Calculated properties

Q: What does r²SCAN give for Hf₂CN (space group #12) (C2/m ordered phase)?
A: The density of states within about 0.4 eV of the Fermi energy is 0.270 states/eV per atom.